Simulation summary

| Crystal | Symmetry | Case | Theory | Remark | Result |
|---|---|---|---|---|---|
| V2W2B3C | No. 8 | - | r2SCAN | - | mean nearest-neighbour (NN) distance of boron for a coordination number of 2 1.805 Å; mean nearest-neighbour (NN) distance of carbon for a coordination number of 2 1.785 Å |
| Ru2CoNi2Al3 | R3m | neutral Ni-on-Co antisite, 32-atom cell | HSE06 | - | electronic density of states near the Fermi level (within about 0.4 eV) 0.233 states/eV per atom; spin polarization near the Fermi level -9.99 %; total spin moment ms of the cell 12.04 μ_B; largest local spin magnetic moment μ_spin 2.375 μ_B |
| 2H-InAs | - | Ti on the In site, substituted fraction x = 1/18 | PBEsol | doubtful | energy of substitution 0.12 eV |
| Hf2PtGe2 | No. 12 | - | PBEsol | - | K0 165 GPa |
| TaNb2Mo3(110) | No. 38 | 7.8-Å-thick slab | r2SCAN+SOC | - | calculated electronic band gap 0.00 eV |
| Zn8S4Se3Te | No. 25 | neutral missing Zn atom (site 5 of 5), 32-atom simulation cell, with respect to the elemental phases | SevenNet-0 (machine-learned potential) | - | formation energy E_f 2.62 eV |
| CoPt2Ni4(11-20) | No. 160 | 6.5-Å-thick slab | EAM (force field) | - | E_surf 2.34 J/m^2 |
| Co3PdNi2 | No. 187 | - | BEEF-vdW | - | electronic density of states near the Fermi level (within about 0.4 eV) 1.160 states/eV per atom; spin polarization near the Fermi level -73.04 %; largest local spin magnetic moment μ_spin 1.782 μ_B |
| Ca2YAg | P4mm | - | PBEsol | - | Debye temperature from elastic constants 233.0 K |
| Lu3NiGa2In3 | No. 189 | - | HSE06 | - | calculated electronic band gap 0.00 eV |
| δ-MoN | P63mc | - | r2SCAN-L | - | electronic density of states near the Fermi level (within about 0.4 eV) 0.401 states/eV per atom |
| MnAs2F12 | No. 2 | 2D sheet, 1 monolayer | rVV10 | - | formation energy -2.15 eV atom⁻¹ |
| y-Y2Si2O7 | - | Sc on the Y site, substituted fraction x = 1/8 | SOGGA11-X | - | calculated widest gap in the density of states around EF 9.124 eV; calculated energy of the lowest unoccupied state relative to the highest occupied state 9.124 eV |
| Th3Pt4 | No. 148 | - | r2SCAN+D3(BJ) | - | electronic density of states near the Fermi level (within about 0.4 eV) 0.608 states/eV per atom |
| cubic double perovskite Ba2ZnWO6 | - | neutral missing O atom, 30-atom simulation cell, with respect to the elemental phases | PBEsol | - | formation energy E_f 5.45 eV |
| NiCuAl(010) | No. 63 | 17.6-Å-thick slab | HSE06 | doubtful: it includes the strain energy of another functional's geometry | E_surf 2.05 J/m^2 |
| InSiTeS2 | - | 2D sheet | HSEsol | - | calculated electronic band gap 2.23 eV |
| Sc2HfPt9 | No. 123 | - | SCAN | - | electronic density of states near the Fermi level (within about 0.4 eV) 0.465 states/eV per atom |
| MgGa3 | Pm-3m | (111) surface, 9.5 Å film | BEEF-vdW | - | work function 4.04 eV |
| Ag3In | No. 194 | - | rev-vdW-DF2 | doubtful | electronic density of states near the Fermi level (within about 0.4 eV) 0.322 states/eV per atom |
| Ag4Cu | - | film with its surfaces parallel to the (001) planes, ~9 Å slab cut parallel to {111} of the cubic parent structure, with Au occupying the outermost Ag sites | optPBE-vdW | - | work function 5.15 eV |
| rhombohedral CdSnO3 | - | neutral Cd-on-Sn antisite, periodic cell with 40 atoms | AM05 | - | total spin moment ms of the cell 1.999 μ_B; largest local spin magnetic moment μ_spin 0.210 μ_B |
| Ti3InS6 | R-3 | neutral In vacancy, 40-atom cell, from the pure elements | rMS-RPBEl | doubtful: it includes the strain energy of another functional's geometry | formation energy E_f -0.01 eV |
| Na2PbMnCl6 | No. 146 | neutral missing Na atom (site 1 of 2), periodic cell with 30 atoms | r2SCAN+rVV10 | - | total spin moment ms of the cell 14 μ_B; largest local spin magnetic moment μ_spin 4.555 μ_B |